r²SCAN run on Σ29 (730)[001] symmetric tilt grain boundary in fcc Cu finished: minimum Cu–Cu separation = 2.24 Å